the loss of one Cl atom from adsorbed MoO<sub>2</sub>Cl<sub>2</sub> to the Mo(321) surface, leaving MoO<sub>2</sub>Cl* and Cl*, at a silicon precoverage of 5.4 atoms per nm² (surface cell area 1.11 nm²) was studied in harmonic transition-state theory on RPBE//rev-vdW-DF2 (remark: the barrier may be too high, as the path starts above the reactants' lowest state; may be too fast, as any rise to the separated fragments isn't counted), where its base-10 logarithm of the reactive sticking coefficient at 300 °C equals 0.0. a substrate-free Hf<sub>0.5</sub>Zr<sub>0.5</sub>O<sub>2</sub> film 6 cation layers thick, cut parallel to the (001) plane of the monoclinic P21/c crystal (Hf/Zr planar ordering, 2×1 surface supercell, bare, 1 Sr_Hf and 1 V_O per 53 Å² cell, dopants in the second cation layer at the face that was at the lower vacuum level before doping) was studied in PBEsol on r2SCAN+rVV10 geometries (remark: the same calculation in r2SCAN+rVV10 missed its lab check; includes a lasting rearrangement of the host), where its segregation energy from the film center, negative if favorable equals -0.821 eV per Sr. A surface Zn atom (bonded to 3 O, and to N of the adsorbate; 1.0 Å below the adsorbate-free surface's top heavy atom) beside the adsorbed product of the step O-H* + Ta(NMe2)5 → O-Ta(NMe2)4* + HNMe2 on hydroxylated wurtzite ZnO(0001) (5.6 bridging OH/nm²) (adsorbed at a surface density of 0.92 × 10¹⁴ per cm²) was studied in HSE06 ΔSCF on r2SCAN+rVV10 geometries (remark: its lab check passed, but had no case like this; the slab has an unscreened polarization field; the slab's own field lowers the top's lines by roughly 0.2 eV against the substrate's; its calibration, in a metal, may not carry over; the product may have lower forms), where its E<sub>B</sub>(Zn 2p3/2) (adsorbate-free surface E<sub>vac</sub> = 0, calibrated to one experimental line) equals 1024.10 eV. The band of the rock of NH2 bonded to Si (one mode per cell) at the reacting site before the step N-HfCl3* + N2H4 → N-HfCl2(NHNH2)* + HCl (earlier: HfCl4 binds at N-H and loses Cl as HCl) on (0001) surface of β-Si<sub>3</sub>N<sub>4</sub> bearing 6.0 NH<sub>2</sub> and 6.0 NH per square nanometer (cell area 1.5 nm²) was studied in DFT (PBEsol) (remark: such values missed their lab check in r2SCAN+rVV10; less sure, as it couples to atoms that were held), where its harmonic frequency equals 797 1/cm.